Computed values

Q: What does DFT (PBE) give for a (100)-oriented surface of TiHfN<sub>2</sub> (P4/nmm) (7.8 Å thick film)?
A: The vacuum work function is 3.54 eV.

Task: estimate the DFT (PBE) result for a (0001) film of TaSi<sub>2</sub> (about 9 Å thick, with arsenic in place of the outermost silicon).
Answer: vacuum work function 4.42 eV